We ran r2SCAN+rVV10 on K4LiCe3S8 (space group R-3m) and found that its nearest neighbours (Ce–S) is 2.75 Å, its nearest neighbours (Li–S) is 2.84 Å and its nearest neighbours (K–S) is 3.15 Å.
When rhombohedral BaCuGa2 intermetallic (space group R-3m) is calculated with r²SCAN, the nearest neighbours (Cu–Ga) is 2.53 Å and the nearest neighbours (Ba–Ga) is 3.45 Å.